* bare germanium (001) wafer surface, 2×1 reconstructed, reaction Si (second layer) + Ge (top layer) → Si (top layer) + Ge (second layer) (direct exchange between the top two layers; the two bonded atoms swap places directly, with no adatom or vacancy to help), 2.56 nm² slab cell: r2SCAN+rVV10 ZPVE correction to the activation barrier -0.04 eV, ZPE correction to the reaction energy 0.00 eV
* Si(111), with one H on each top Si atom, etch step H2O2(g) → H2O (near the surface, with no covalent bond to it) + O (on a further Si and a further H), with the surface's Si-H parted (the first reaction of H2O2 near the Si-H end group's bond of (*Si)3SiH), 1.15 nm² cell: r2SCAN+rVV10 zero-point correction to the activation barrier from the adsorbed state -0.08 eV, zero-point contribution to the energy of the transition state above the separated reactants -0.05 eV, change in zero-point energy on adsorption, before reaction 0.03 eV, ZPE correction to the reaction energy (separated reactants → product) 0.04 eV